Simulation summary

With DFT-HSE06, we obtain for an ultrathin sheet of CdI₂ a calculated minimum direct band gap of 3.667 eV.